First-principles data

pair of neutral Rb and Pt atoms in vacuum, lowest electronic state found, relative to the separated-atom limit by scalar-relativistic MP2 (remark: not checked against measurements; lacks spin-orbit coupling, which matters here) → energy relative to the separated atoms at R = 1.8 Å 3.026 eV, energy relative to the separated atoms at R = 2 Å -0.559 eV, energy relative to the separated atoms at R = 2.2 Å -1.827 eV
pair of neutral Zr and Ta atoms in vacuum, lowest electronic state found, relative to the separated-atom limit by scalar-relativistic CCSD(T) (remark: not checked against measurements; lacks spin-orbit coupling, which matters here) → energy relative to the separated atoms at R = 1.1 Å 133.8 eV, energy relative to the separated atoms at R = 1.2 Å 82.94 eV, energy relative to the separated atoms at R = 1.3 Å 50.72 eV, energy relative to the separated atoms at R = 1.4 Å 30.03 eV, energy relative to the separated atoms at R = 1.5 Å 16.87 eV, energy relative to the separated atoms at R = 1.6 Å 8.624 eV
an isolated pair of neutral Cr and Zn atoms, lowest electronic state found, relative to the separate atoms by scalar-relativistic LDA (remark: not checked against measurements) → energy relative to the separated atoms at R = 2 Å 0.496 eV, energy relative to the separated atoms at R = 2.2 Å -0.321 eV, energy relative to the separated atoms at R = 2.4 Å -0.611 eV
pair of neutral He and Hf atoms in vacuum, lowest electronic state found, relative to the separated-atom limit by scalar-relativistic LDA (remark: not checked against measurements; lacks spin-orbit coupling, which matters here) → energy relative to the separated atoms at R = 2 Å 0.156 eV, energy relative to the separated atoms at R = 2.2 Å 0.107 eV, energy relative to the separated atoms at R = 2.4 Å 0.086 eV, energy relative to the separated atoms at R = 2.6 Å 0.070 eV, energy relative to the separated atoms at R = 2.8 Å 0.058 eV, energy relative to the separated atoms at R = 3 Å 0.031 eV
an isolated pair of neutral He and Fe atoms, lowest electronic state found, relative to the separate atoms by scalar-relativistic CCSD(T) (remark: not checked against measurements) → energy relative to the separated atoms at R = 0.25 Å 754.7 eV, energy relative to the separated atoms at R = 0.3 Å 492.2 eV, energy relative to the separated atoms at R = 0.35 Å 331.6 eV, energy relative to the separated atoms at R = 0.4 Å 230.4 eV, energy relative to the separated atoms at R = 0.45 Å 164.8 eV, energy relative to the separated atoms at R = 0.5 Å 121.1 eV
pair of neutral Si and Au atoms in vacuum, lowest electronic state found, relative to the separated-atom limit by scalar-relativistic PBE0 (remark: not checked against measurements) → energy relative to the separated atoms at R = 1.2 Å 48.85 eV, energy relative to the separated atoms at R = 1.3 Å 29.96 eV, energy relative to the separated atoms at R = 1.4 Å 17.88 eV, energy relative to the separated atoms at R = 1.5 Å 10.05 eV, energy relative to the separated atoms at R = 1.6 Å 4.956 eV, energy relative to the separated atoms at R = 1.8 Å -0.436 eV
pair of neutral N and Ne atoms in vacuum, lowest electronic state found, relative to the separated-atom limit by scalar-relativistic LDA (remark: not checked against measurements) → energy relative to the separated atoms at R = 0.3 Å 763.5 eV, energy relative to the separated atoms at R = 0.35 Å 535.2 eV, energy relative to the separated atoms at R = 0.4 Å 378.9 eV, energy relative to the separated atoms at R = 0.45 Å 271.0 eV, energy relative to the separated atoms at R = 0.5 Å 195.8 eV, energy relative to the separated atoms at R = 0.6 Å 105.4 eV
pair of neutral Mn and Ba atoms in vacuum, lowest electronic state found, relative to the separated-atom limit by scalar-relativistic ωB97M-V (remark: not checked against measurements) → energy relative to the separated atoms at R = 2.2 Å 1.815 eV, energy relative to the separated atoms at R = 2.4 Å 1.346 eV, energy relative to the separated atoms at R = 2.6 Å 1.111 eV
an isolated pair of neutral Sb and Cs atoms, lowest electronic state found, relative to the separate atoms by scalar-relativistic Hartree-Fock (remark: not checked against measurements) → energy relative to the separated atoms at R = 0.35 Å 10040.3 eV, energy relative to the separated atoms at R = 0.4 Å 7047.8 eV, energy relative to the separated atoms at R = 0.45 Å 5069.3 eV, energy relative to the separated atoms at R = 0.5 Å 3747.2 eV, energy relative to the separated atoms at R = 0.6 Å 2103.5 eV, energy relative to the separated atoms at R = 0.7 Å 1263.9 eV
pair of neutral Be and Xe atoms in vacuum, lowest electronic state found, relative to the separated-atom limit by scalar-relativistic r2SCAN (remark: not checked against measurements) → energy relative to the separated atoms at R = 0.4 Å 895.3 eV, energy relative to the separated atoms at R = 0.45 Å 671.6 eV, energy relative to the separated atoms at R = 0.5 Å 512.1 eV, energy relative to the separated atoms at R = 0.6 Å 306.8 eV, energy relative to the separated atoms at R = 0.7 Å 190.8 eV, energy relative to the separated atoms at R = 0.8 Å 124.7 eV
pair of neutral Ca and Lu atoms in vacuum, lowest electronic state found, relative to the separated-atom limit by scalar-relativistic LDA (remark: not checked against measurements) → energy relative to the separated atoms at R = 0.7 Å 583.8 eV, energy relative to the separated atoms at R = 0.8 Å 349.5 eV, energy relative to the separated atoms at R = 0.9 Å 213.9 eV, energy relative to the separated atoms at R = 1 Å 135.2 eV, energy relative to the separated atoms at R = 1.1 Å 87.46 eV, energy relative to the separated atoms at R = 1.2 Å 57.84 eV
pair of neutral Ca and W atoms in vacuum, lowest electronic state found, relative to the separated-atom limit by scalar-relativistic Hartree-Fock (remark: not checked against measurements; lacks spin-orbit coupling, which matters here) → energy relative to the separated atoms at R = 1 Å 149.2 eV, energy relative to the separated atoms at R = 1.1 Å 97.84 eV, energy relative to the separated atoms at R = 1.2 Å 66.07 eV, energy relative to the separated atoms at R = 1.3 Å 45.15 eV, energy relative to the separated atoms at R = 1.4 Å 30.96 eV, energy relative to the separated atoms at R = 1.5 Å 21.53 eV